Relaxed structures from a DFT study of Al(C2H5)3 adsorbed on Al/Sc-terminated Al3Sc(111) precovered with 2.5 (Cp) per nm²

They can include metastable forms and reference structures, such as a clean host or a free molecule. Learned potentials proposed many of the starting structures, and made any amorphous part.

A slab (Al84C25H25Sc28), relaxed in rev-vdW-DF2 with the first 56 atoms held:
162
Lattice="15.3199 0 0 -7.66 13.2674 0 0 0 27.5" pbc="T T F"
Sc 0 0 6
Al 7.66 0 6
Al 2.736 0.948 6
Al 10.396 0.948 6
Sc 5.471 1.895 6
Al 13.131 1.895 6
Al 0.547 2.843 6
Al 8.207 2.843 6
Al 3.283 3.791 6
Sc 10.943 3.791 6
Al -1.641 4.738 6
Al 6.019 4.738 6
Sc 1.094 5.686 6
Al 8.754 5.686 6
Al -3.83 6.634 6
Al 3.83 6.634 6
Al -1.094 7.581 6
Sc 6.566 7.581 6
Al 1.641 8.529 6
Al 9.301 8.529 6
Sc -3.283 9.477 6
Al 4.377 9.477 6
Al -0.547 10.424 6
Al 7.113 10.424 6
Al -5.471 11.372 6
Sc 2.189 11.372 6
Al -2.736 12.32 6
Al 4.924 12.32 6
Al 6.019 0.316 8.364
Al 13.678 0.316 8.364
Al 1.094 1.264 8.364
Sc 8.754 1.264 8.364
Al 3.83 2.211 8.364
Al 11.49 2.211 8.364
Sc -1.094 3.159 8.364
Al 6.566 3.159 8.364
Al 1.641 4.107 8.364
Al 9.301 4.107 8.364
Sc 4.377 5.054 8.364
Al 12.037 5.054 8.364
Al -0.547 6.002 8.364
Al 7.113 6.002 8.364
Al 2.189 6.95 8.364
Sc 9.848 6.95 8.364
Al -2.736 7.897 8.364
Al 4.924 7.897 8.364
Sc 0 8.845 8.364
Al 7.66 8.845 8.364
Al -4.924 9.793 8.364
Al 2.736 9.793 8.364
Al -2.189 10.74 8.364
Sc 5.471 10.74 8.364
Al 0.547 11.688 8.364
Al 8.207 11.688 8.364
Sc -4.377 12.636 8.364
Al 3.283 12.636 8.364
Sc 12.032 0.627 10.729
Al -0.57 1.616 10.747
Sc 2.18 2.527 10.714
Sc 7.656 4.433 10.711
Sc -2.185 6.319 10.706
Sc 3.282 8.224 10.71
Sc 8.756 10.117 10.716
Sc -1.089 12.004 10.723
Al -5.976 12.95 10.75
Al 4.387 0.661 10.791
Al 7.093 1.58 10.815
Al 9.859 2.536 10.813
Al 4.923 3.463 10.797
Al 12.558 3.468 10.792
Al 0.008 4.432 10.814
Al 2.718 5.382 10.794
Al 10.41 5.362 10.818
Al 5.475 6.349 10.8
Al 0.554 7.26 10.819
Al 8.203 7.281 10.812
Al -4.361 8.225 10.817
Al -1.659 9.175 10.8
Al 6.024 9.157 10.827
Al 1.068 10.076 10.755
Al -3.825 11.054 10.82
Al 3.87 11.056 10.759
Al 6.537 11.985 10.754
Al 1.624 12.997 10.758
Sc 15.307 0.009 13.038
Al 3.298 3.864 13.046
Al -1.662 4.661 13.029
Al 5.947 4.782 13.034
Sc 2.193 11.38 13.043
Al -2.8 12.407 13.032
Al 10.332 0.888 13.138
Al 13.203 1.885 13.138
Al 0.494 2.787 13.141
Al 8.222 2.787 13.055
Al 8.809 5.732 13.071
Al 3.821 6.592 13.065
Al 11.456 6.664 13.117
Al -1.082 7.664 13.053
Al 9.351 8.493 13.064
Al -0.459 10.41 13.136
Al 7.069 10.518 13.146
Al -5.514 11.459 13.141
Al 2.686 0.909 13.16
Al 1.627 8.592 13.169
Al 4.348 9.564 13.154
Al 0.052 13.263 13.183
Al 4.919 12.327 13.308
Sc 5.449 1.939 13.642
Sc 10.935 3.756 13.649
Sc 1.046 5.684 13.605
Sc 6.569 7.613 13.599
Sc -3.269 9.554 13.628
C -0.234 6.124 15.741
H -1.231 6.556 15.745
C -2.235 10.502 15.748
C -3.586 10.945 15.734
H -3.937 11.973 15.728
C 10.652 2.445 15.816
C 4.669 2.984 15.821
C 11.964 2.987 15.849
C 6.085 3.063 15.816
H -0.659 3.923 15.77
C 0.06 4.736 15.75
C 7.215 6.621 15.837
C 5.8 6.72 15.841
C 7.746 7.936 15.825
C 5.454 8.097 15.818
C 6.662 8.852 15.815
H -1.341 11.125 15.754
C 5.499 0.849 15.929
H 10.402 1.386 15.861
C 4.302 1.615 15.888
C 6.599 1.741 15.891
H 12.883 2.408 15.915
H 8.654 3.437 15.948
C 9.731 3.527 15.864
H 3.996 3.834 15.858
H 6.659 3.983 15.855
C 11.852 4.402 15.915
C 1.466 4.587 15.855
C 10.473 4.733 15.932
H 7.796 5.709 15.931
C 2.04 5.886 15.931
H 5.113 5.884 15.925
C 0.991 6.836 15.861
H 8.8 8.18 15.905
H 4.449 8.508 15.899
C -2.242 9.092 15.905
C -4.421 9.807 15.865
H 6.733 9.935 15.896
H 3.289 1.228 15.986
H 7.643 1.453 15.98
H 1.977 3.635 15.962
H -2.651 5.104 16.039
H 10.06 5.732 16.046
H 1.101 7.914 15.959
H -1.353 8.486 16.035
C -3.589 8.658 15.976
H -5.501 9.85 15.964
H 3.087 6.12 16.093
H -2.089 13.046 16.073
H -3.921 7.638 16.152
